In3ScN4 [P3m1]; DFT-PBEsol; Debye temperature from elastic constants: 390.6 K
HfSi5N8 [R-3m]; DFT-PBEsol; Debye temperature from elastic constants: 922.2 K
Cd4TeSeS2 [Cm]; revPBE; Debye temperature from elastic constants: 174.2 K
CdSnAs2 [R-3m]; SevenNet-l3i5 (machine-learned potential); Debye temperature from elastic constants: 201.6 K [observed: CdSnAs2 (I-42d): Debye temperature 223 K (from elastic constants)]
MnSe [Fm-3m]; DFT-PBEsol (remark: not the ground state); Debye temperature from elastic constants: 310.3 K [observed: Debye temperature 360 K (cubic)]
ZrHf2O6 [C222]; DFT-PBEsol; Debye temperature from elastic constants: 193.3 K
LiCu3O2 [R-3m]; DFT-PBEsol; Debye temperature from elastic constants: 190.4 K
hexagonal-diamond Ge, started as lonsdaleite; Tersoff (force field); Debye temperature from elastic constants: 383.4 K [observed: Ge (diamond, Fd-3m): Debye temperature 374 K (300 K)]
Cd6S5Se [P3m1]; DFT (LDA); Debye temperature from elastic constants: 216.8 K
Ga7AlP3As5 [Cm]; PET-OMAD-S (machine-learned potential); Debye temperature from elastic constants: 343.4 K
CdMgSSe [P3m1]; DFT-PBEsol; Debye temperature from elastic constants: 225.7 K
Al4PAs3 [Pmm2]; MACE-MPA-0 (machine-learned potential); Debye temperature from elastic constants: 395.1 K
GaBP2 [P-4m2]; AM05; Debye temperature from elastic constants: 621.6 K
SnSi3 [P-4m2]; DFT-PBE; Debye temperature from elastic constants: 423.2 K
Al5NP3As [Imm2]; GFN1-xTB (tight binding); Debye temperature from elastic constants: 441.7 K
SrAu2 [P6/mmm]; PBE+D3(BJ); Debye temperature from elastic constants: 158.7 K